First-principles data

AsPd3 (I-4, tetragonal) was studied in PET-OMat-S (machine-learned potential), where its enthalpy of formation equals -0.4 eV atom⁻¹. Mg2O3Zn (P-3m1, trigonal) (+1% biaxial strain in the (0001) plane) was studied in PBEsol, where its static k value equals 9.